First-principles data

We ran r2SCAN+rVV10 on an F atom (bonded to C; one of 2 alike) of intact adsorbed CHF3 on pristine (0001) facet of α-phase Al₂O₃ (coverage 0.73 per nm²) and found that its bond length F-C is 1.31 Å and its height above the adsorbate-free surface's top heavy atom is 2.8 Å.